* amorphous SiO2 with 4.1 OH per nm², C atom (in a molecule with no bond to the surface; bonded to 3 H and Hf; C-Hf 2.24 Å) of intact adsorbed HfCp2Me2, coverage 0.69 per nm²: r2SCAN ΔSCF on r2SCAN+rVV10 geometries (remark: not checked against measurements; one small patch, and a learned potential made the glass; the surface is metastable, as it has a lower form) core-level C 1s binding-energy shift (relative to C bonded to 3 H and Hf in gaseous HfCp2Me2) -0.47 eV, initial-state part of the C 1s shift (relative to C bonded to 3 H and Hf in gaseous HfCp2Me2) 0.35 eV, final-state (screening) part of the C 1s shift (relative to C bonded to 3 H and Hf in gaseous HfCp2Me2) -0.82 eV
* bare NiSi(010), in the setting Pnma, whose b is the shortest axis, C atom (bonded to 2 H, C and Al; one of 2 alike) of intact adsorbed AlEt3, coverage 0.89 per nm²: RPBE ΔSCF on r2SCAN+rVV10 geometries (remark: not checked against measurements; the thin slab distorts; the surface is metastable, as it has a lower form; at best metastable, as a reacted form is lower) core-level C 1s binding-energy shift (relative to C bonded to 2 H, C and Al in gaseous AlEt3, after adding the adsorbate-free surface's work function) -1.67 eV
* dimerized Si(100) (2×1) with a monolayer of H, one on each dimer atom, C atom (in C2H5; bonded to 3 H and C) of reacted C2H4 (turned into C2H5 (with H from the slab, on Si)), coverage 0.85 per nm²: r2SCAN ΔSCF on r2SCAN+rVV10 geometries (remark: not checked against measurements; other products may be lower) core-level C 1s binding-energy shift (relative to C bonded to 2 H and C in gaseous C2H4) -1.49 eV, initial-state part of the C 1s shift (relative to C bonded to 2 H and C in gaseous C2H4) 0.22 eV, final-state (screening) part of the C 1s shift (relative to C bonded to 2 H and C in gaseous C2H4) -1.71 eV
* amorphous Al<sub>2</sub>O<sub>3</sub> with 7.2 OH groups/nm², C atom (in C2F3O2; bonded to 3 F and C) of reacted CF3COOH (split into C2F3O2 (on Al) and H (on O)), coverage 0.90 per nm²: HSE06 ΔSCF on r2SCAN+rVV10 geometries (remark: not checked against measurements; one small patch, and a learned potential made the glass; the surface is metastable, as it has a lower form; other products may be lower) core-level C 1s binding-energy shift (relative to C bonded to 3 F and C in gaseous CF3COOH) -1.35 eV
* clean Ru(0001) surface, C atom (in CH3; bonded to 3 H, and to 3 Ru of the surface) of reacted AlHMe2 (split into CH4Al (on Ru) and CH3 (on Ru)), coverage 0.99 per nm²: PBEsol ΔSCF on r2SCAN+rVV10 geometries (remark: not checked against measurements; other products may be lower) core-level C 1s binding-energy shift (relative to C bonded to 3 H and Al in gaseous AlHMe2, after adding the adsorbate-free surface's work function) -0.36 eV
* Mo(110), with half a layer of O in threefold hollows (2×1), C atom (bonded to 2 H, C and Al; C-C 1.53 Å, C-Al 1.97 Å) of intact adsorbed AlEt3, coverage 0.89 per nm²: PBEsol ΔSCF on r2SCAN+rVV10 geometries (remark: not checked against measurements; at best metastable, as a reacted form is lower) core-level C 1s binding-energy shift (relative to C bonded to 2 H, C and Al in gaseous AlEt3, after adding the adsorbate-free surface's work function) -1.02 eV
* hydroxylated m-HfO<sub>2</sub>(-111) with terminal and bridging OH coverages of 2.3 and 2.3 nm⁻², C atom (in C5H9O2; bonded to 3 H and C; one of 3 alike) of reacted tBuCOOH (split into C5H9O2 (on Hf) and H (on O)), coverage 0.76 per nm²: PBEsol ΔSCF on r2SCAN+rVV10 geometries (remark: not checked against measurements; other products may be lower) core-level C 1s binding-energy shift (relative to C bonded to 3 H and C in gaseous tBuCOOH) -0.49 eV